Crystal & Space group & Theory & Remark & Mixing enthalpy with respect to R$\bar{3}$m CaGe$_2$P$_2$ and R$\bar{3}$m CaGe$_2$As$_2$ [meV atom⁻¹] \\
\hline
CaGe$_2$AsP & P2/m, #10 & HSE06 & doubtful: it includes the strain energy of another functional's geometry & 4.697 \\